crystal & space group & method & ΔHf [eV per atom] \\
\hline
Sc₆Mg₆ReAu₁₁Sn₁₂ & #6 & PBEsol & -0.54 \\
Sc3Ti4WN8 & C2/m & r2SCAN & -1.82 \\